Computed values

formula, symmetry, method, result, experiment
tetragonal CuTi2Hf2, I4/mmm, r2SCAN+rVV10, density 9.50 g/cm3; cohesive energy 5.49 eV/atom; total density of states (TDOS) at EF 0.975 per eV per atom, -
cubic LaLi2Sb, Fm-3m, DFT (PBE), density 5.39 g/cm3; energy relative to competing phases 150 meV/atom; cohesive energy 3.06 eV/atom; total density of states (TDOS) at EF 0.48 per eV per atom, -
rhombohedral GeAs2Te4, R-3m, optB86b-vdW, density 6.26 g/cm3; energy relative to competing phases 9 meV/atom, "density = 6.26 g/cm³ (trigonal, X-ray density)"
monoclinic CuSi2P3, Cc, r2SCAN+rVV10, density 3.32 g/cm3; cohesive energy 4.34 eV/atom, -
orthorhombic BeThC, Cmcm, r2SCAN+rVV10, density 8.42 g/cm3; energy relative to competing phases 33 meV/atom; cohesive energy 6.30 eV/atom; total density of states (TDOS) at EF 0.41 per eV per atom, -
rhombohedral Ba2NaAs, R-3m, HSE06 hybrid DFT, density 3.17 g/cm3; energy relative to competing phases 10 meV/atom, -
rhombohedral SnLiP, R3m, r2SCAN meta-GGA, density 3.69 g/cm3; energy relative to competing phases 37 meV/atom; cohesive energy 3.11 eV/atom, -
monoclinic Hg2SO4, C2/c, r2SCAN+rVV10, density 6.82 g/cm3; energy relative to competing phases 29 meV/atom; cohesive energy 3.33 eV/atom, -
orthorhombic SnGd2S5, Pbam, r2SCAN+rVV10, density 5.88 g/cm3; energy relative to competing phases -11 meV/atom; cohesive energy 5.13 eV/atom, "density = 5.907 g/cm³ (orthorhombic, from X-ray cell)"
rhombohedral CeCaKSbO6, R3, r2SCAN+rVV10, density 5.13 g/cm3; energy relative to competing phases 50 meV/atom; cohesive energy 5.41 eV/atom, -
hexagonal KNO3, P63/mmc, r2SCAN meta-GGA, density 2.18 g/cm3; energy relative to competing phases 29 meV/atom; cohesive energy 3.86 eV/atom, "KNO3 (Pnma): density = 2.1 g/cm³ (specific gravity), cohesive energy = 1804.1 kJ/mol (enthalpy of atomisation at 298.15 K)"
matlockite-type BaIF, P4/nmm, r2SCAN meta-GGA, density 5.34 g/cm3; energy relative to competing phases -65 meV/atom; cohesive energy 4.59 eV/atom, BaIF (P4/nmm): density = 5.45 g/cm³ (Eu-doped)
trigonal AgC2N3, P3121, r2SCAN+rVV10, density 3.60 g/cm3; energy relative to competing phases 411 meV/atom; cohesive energy 5.11 eV/atom, -
alpha-AuSe, C2/m, r2SCAN+rVV10, density 9.75 g/cm3; energy relative to competing phases -54 meV/atom; cohesive energy 3.34 eV/atom; total density of states (TDOS) at EF 0.10 per eV per atom, -
tetragonal Pt5HfSi, P4/mmm, DFT (PBEsol), density 17.99 g/cm3; total density of states (TDOS) at EF 0.15 per eV per atom, -
monoclinic HgS2C2N2, C2/m, r2SCAN+D4, density 3.84 g/cm3; energy relative to competing phases 362 meV/atom, density = 3.71 g/cm³
monoclinic Bi2IBr, C2/m, r2SCAN+D4, density 6.82 g/cm3; energy relative to competing phases 11 meV/atom, -
InSb, -, r2SCAN+rVV10, density 5.65 g/cm3; energy relative to competing phases -184 meV/atom; cohesive energy 2.91 eV/atom, "density = 5.78 g/cm³ (cubic), cohesive energy = 523 kJ/mol"
Zn2P2Se6, C2/m, vdW-DF3-opt2, density 4.84 g/cm3; energy relative to competing phases 17 meV/atom, -
rhombohedral Y3H2S2, R-3m, r2SCAN meta-GGA, density 4.62 g/cm3; energy relative to competing phases 15 meV/atom; cohesive energy 4.93 eV/atom; total density of states (TDOS) at EF 0.31 per eV per atom, -
SrZnSnSe4, I222, r2SCAN meta-GGA, density 4.93 g/cm3; energy relative to competing phases 26 meV/atom; cohesive energy 3.46 eV/atom, SrZnSnSe4 (orthorhombic): density = 5.009 g/cm³ (X-ray density)
Sr2(CO3)(SeO3), P21/m, DFT (PBEsol), density 4.28 g/cm3, -
ScSeBr, Pmmn, r2SCAN+D4, density 4.17 g/cm3; energy relative to competing phases 3 meV/atom, -
orthorhombic Al2Ba2GeSi, Pmm2, r2SCAN meta-GGA, density 4.22 g/cm3; energy relative to competing phases 4 meV/atom; cohesive energy 3.82 eV/atom; total density of states (TDOS) at EF 0.47 per eV per atom, -